Calculated properties

1. KH4WNS4 (I-4): r2SCAN+rVV10 volume 19 Å^3/atom
2. HfTi₂S₆ (P3̄1m, No. 162), under biaxial strain of -1.5% in the (0001) plane: HSE06+D3(BJ) computed lowest direct bandgap 1.483 eV, strain energy per atom 5.372 meV per atom, average of the two in-plane principal stresses (tension taken as positive) -3.097 GPa
3. CuAl₃P₂Se₂ (P4̄m2, No. 115), under biaxial strain of -1% in the (001) plane: r2SCAN meta-GGA strain energy per atom 1.524 meV per atom, average of the two in-plane principal stresses (tension taken as positive) -1.170 GPa
4. NiAu₂In (P4/mmm, No. 123): r2SCAN meta-GGA electronic DOS in a window of about ±0.2 eV centered on the Fermi energy 0.531 states/eV per atom, avg. Fermi velocity vF 5.599 10⁵ m/s, Drude plasma energy ħω_p averaged over directions 5.963 eV, ωp (basal plane) 6.410 eV, Drude ħω_p (c-axis component) 4.949 eV, orientationally averaged ρλ figure of merit 9.317 10⁻¹⁶ Ω m²